We ran rVV10 on Al₅GaAs₃I₃ in Cm (remark: doubtful: the cell and its end members may not have kept one structure) and found that its energy of mixing from Ga2AsI and Al2AsI in the Cm structure is 0.069 meV/atom.

We ran PBEsol+D3(BJ) on Al₂Ga₄As₃I₃ in Cm (remark: doubtful: it includes the strain energy of another functional's geometry) and found that its energy of mixing from Ga2AsI and Al2AsI in the Cm structure is -11.33 meV/atom.